DFT results

We ran PET-OMat-S (machine-learned potential) on K2TaNbO6 (space group R3m) (+0.75% biaxial strain in the (0001) plane) and found that its energy relative to the unstrained cell is 1.241 meV/atom and its mean in-plane stress, positive in tension is 1.949 GPa.
When InBr (space group Cmcm) (-2% uniaxial strain along [100]) is calculated with rev-vdW-DF2, the energy relative to the unstrained cell is 0.582 meV/atom and the uniaxial stress, positive in tension is -0.266 GPa.
When PdAu7 intermetallic (space group Cmmm) (-3% uniaxial deformation along [100]) is calculated with PET-OMAD-S (machine-learned potential), the energy relative to the unstrained cell is 4.607 meV/atom and the uniaxial stress, positive in tension is -3.267 GPa.
When zirconium molybdenum nitride (ZrMoN2) (space group R-3m) ((10-10) plane strained biaxially by -0.75%) is calculated with PBE (remark: doubtful), the energy relative to the unstrained cell is 1.584 meV/atom.
When Cu2ZnHfS4 (space group I-4) (+2% uniaxial strain along [110], other dimensions held) is calculated with PET-OMAD-S (machine-learned potential), the energy relative to the unstrained cell is 2.594 meV/atom and the uniaxial stress, positive in tension is 2.188 GPa.
When CdMn3Te4 (space group P-3m1) (+3% uniaxial strain along [11-20], other dimensions held) is calculated with SevenNet-0 (machine-learned potential) (remark: not the ground state), the energy relative to the unstrained cell is 4.086 meV/atom and the uniaxial stress, positive in tension is 1.687 GPa.
We ran WC on gray antimony (Sb) ((0001) plane strained biaxially by +0.75%) and found that its energy relative to the unstrained cell is 1.009 meV/atom and its mean in-plane stress, positive in tension is 0.719 GPa.
We ran r²SCAN on Ba2PbSnO6 (space group P4/mmm) (+1% uniaxial strain along [110], other dimensions held) and found that its energy relative to the unstrained cell is 0.953 meV/atom and its uniaxial stress, positive in tension is 2.466 GPa.
When mercury zinc telluride (Hg4ZnTe5) (space group I-4m2) ((110) plane strained biaxially by +0.75%) is calculated with PBE, the energy relative to the unstrained cell is 0.406 meV/atom and the mean in-plane stress, positive in tension is 0.262 GPa.
We ran PBE on Li6TeO6 (space group R-3) (+1.2% biaxial strain in the (0001) plane) and found that its energy relative to the unstrained cell is 1.026 meV/atom and its mean in-plane stress, positive in tension is 1.633 GPa.
When CaIrO3 (space group Cmcm) (+0.8% biaxial strain in the (001) plane) is calculated with SevenNet-l3i5 (machine-learned potential), the energy relative to the unstrained cell is 1.406 meV/atom and the mean in-plane stress, positive in tension is 2.376 GPa.
We ran LDA on zinc tungsten oxide (Zn4WO7) (space group F-43m) ((111) plane strained biaxially by +2%) (remark: doubtful) and found that its energy relative to the unstrained cell is 7.442 meV/atom.